Calculated properties

1. an isolated pair of neutral Zn and Os atoms, lowest electronic state found, spin-unrestricted: scalar-relativistic PBE0 (remark: unlike r2SCAN's) twice the total spin projection (2S_z) at 1.4 Å 0.00
2. nitrogen incorporated in place of oxygen in an amorphous oxide of In, Ga and Zn in the atomic ratio 3:1:1, original O-site coordination: 1 Ga + 2 In at 1.83, 2.07 and 2.20 Å, respectively: HSE06 hybrid DFT (remark: a learned potential made the glass; not checked against measurements, and a related check on crystals missed; one site in one model) (−1/+1) charge transition level above the VBM 1.79 eV
3. aqueous SiH(GeH3)(SiH3)-GeH3 + HF reaction (Si–Ge cleavage, SiGe cluster model), 3 extra explicit H2O, [etchant] = 1 M, associative pathway: ωB97M-V/SMD//B3LYP-D4 (remark: this method missed its lab check; ωB97M-V's barriers for Ge and SiGe are far above those from measured etch rates) effective activation Gibbs energy at 25 °C (maximum rise above the lowest preceding minimum, reactants included) 104.0 kJ/mol, log10 of the Eyring rate constant per bond (s⁻¹) at 25 °C and 1 M etchant -5.4, Eyring log(k_2/M⁻¹ s⁻¹) per bond at 25 °C and infinite dilution -5.4
4. BAs (boron arsenide) (F-43m), 1/2[1-10](111) slip, shuffle set, free-hole concentration of 10×10²⁰ cm⁻³: r2SCAN meta-GGA length of the slip vector, b 3.383 Å
5. SiO2 on (001) silicon, Si dangling bond (backed by three Si, a model of the Pb1 centre) with added O near the interface, depth in Si = 0.7 Å, relative to interface 2: HISS (remark: one site in one model; the site was built around H, so may be tight; a lower structure may be missing; not checked against measurements) E_b(O) at constant q = -1 (vs. free O atom, E_b > 0 means bound) 5.39 eV
6. amorphous In-Ga-Zn oxide (In:Ga:Zn = 3:1:2), metal with a share of the trapped electrons at interstitial H (charge -1; with two electrons trapped on metals): HSE06 ΔSCF on r2SCAN geometries (remark: not checked against measurements; a learned potential made the glass; without the cell's charged background, about 0.2 eV higher per unit of positive charge; most sites may ionize in a larger cell; some sites aren't minima in HSE06; some sites include a lasting rearrangement of the glass; most sites are probably less stable than at charge +1) avg. ΔBE(In 3d) (28 In sites, vs. mean In BE of the defect-free film) -0.50 eV, lowest In 3d binding energy shift among 28 In sites with respect to the In average in the defect-free film -1.31 eV, In 3d core-level binding energy shift relative to the In average in the defect-free film (maximum over 28 sites where the atom is In) -0.03 eV, In 3d core-level shift (CLS) averaged over the 10 sites with 3 O as bonded neighbours and referenced to the mean In binding energy in the defect-free film -0.54 eV, In 3d core-level shift (CLS) averaged over the 12 sites with 4 O as bonded neighbours and referenced to the mean In binding energy in the defect-free film -0.45 eV, In 3d core-level shift (CLS) averaged over the 6 sites with 5 O as bonded neighbours and referenced to the mean In binding energy in the defect-free film -0.54 eV
7. titanium adsorption system on fcc rhodium (100) with one adsorbed atom per cell, slab supercell with a 116 Å² surface area per side: r2SCAN meta-GGA mean length of the Rh–Ti bonds joining the added atoms to the substrate 2.56 Å
8. bare Ir(111), O atom (bonded to H, and to 2 Ir of the surface) of intact adsorbed OH, coverage 0.98 per nm²: RPBE ΔSCF on r2SCAN+rVV10 geometries (remark: not checked against measurements) XPS chemical shift of O 1s vs. O bonded to 2 H in H2O(g) (adsorbate-free surface work function added) -3.79 eV
9. Rh(CO)2* → Rh(CO)* + CO* over the Si-terminated (011) facet of RhSi (MnP-type structure, b < a < c): optB88-vdW//rev-vdW-DF2 (remark: this method puts whole depositions too far uphill) ΔE_rxn (species adsorbed separately) 0.55 eV
10. HfCp2Me2 adsorbed on hydroxylated α-Al2O3(0001), with 15.3 bridging OH per nm², coverage 0.73 per nm², intact: HSE06-D3//r2SCAN+rVV10 (remark: not checked against measurements) adsorption energy, defined as E(adsorbate/surface) − E(surface) − E(free adsorbate) -1.06 eV
11. wurtzite Al0.75Sc0.25N:Si with 18.8% cation-site substitution and 6.25% of cation sites vacant for charge compensation, zero stress, one Al24Sc12Si9N48 special quasirandom structure (SQS): DFT (PBEsol) longitudinal bulk acoustic wave velocity along the c axis, open circuit 8.49 km/s
12. gas-phase DEA pathway of Zn(NH2)2 with Zn(NH2)⁻ as the ionic fragment and NH2 as the neutral fragment: PBE0-D3(BJ)//ωB97X-D3(BJ) (remark: not checked against measurements) E_th (thermochemical, 0 K) 2.36 eV
13. a single Ru adatom on bare monoclinic HfO2(-111), unreacted with the surface: r2SCAN+rVV10 (remark: this method missed its lab check; rests on an intact structure that is metastable against reacting with the surface) E_b = E_slab + E_atom − E_slab+atom 2.49 eV
14. La on Hf's site in a stack of amorphous HfO2 between TiN(001) electrodes, 8.5 Å from the electrode's outer plane at interface 2, in the amorphous HfO2, at a site bonded to 6 O, 8.6×10¹³ per cm²: r2SCAN meta-GGA (remark: one site in one model) defect charge q for the Fermi level at that of the electrode -1 e, number of electrons transferred from the defect to the electrode (Bader) -0.42, Q_Bader(La) 2.18 e, La–O bond length, the shortest bond of the La atom 2.26 Å
15. reaction RuCp(CO)* → Ru(Cp)* + CO* on Ru(0001): harmonic transition-state theory on r2SCAN+rVV10//rev-vdW-DF2 (remark: the same calculation in rev-vdW-DF2 missed its lab check on barriers) log10 k_fwd (s⁻¹) at 200 °C 10.1, log10 k_fwd (s⁻¹) at 300 °C 10.6, log10 k_fwd (s⁻¹) at 400 °C 11.0, 300 °C reverse rate constant per site at unit coverages, log10(k/s⁻¹) 9.1
16. reduced-density amorphous InGaZnO4 (ρ = 4.75 g cm⁻³), H atom (neighbours Ga at 1.66 Å (which has 4 O), Zn at 1.84 Å (4 O); nearest O at 2.49 and 2.62 Å) at an O vacancy holding one H (charge -1; as H on metal; the missing O was bonded to 1 In, 1 Ga and 2 Zn; nearest metals Zn at 1.7 Å, Ga at 2.0 Å, Zn at 2.3 Å, In at 2.5 Å and Zn at 3.2 Å): r2SCAN meta-GGA (remark: such values missed their lab check, which had only other elements; a learned potential made the glass; it may ionize in a larger cell; metals trap two of the electrons, and in HSE06 such forms are almost never as stable as charge +1) C_Q (e²qQ/h) of ²H 0.068 MHz, η_Q 0.08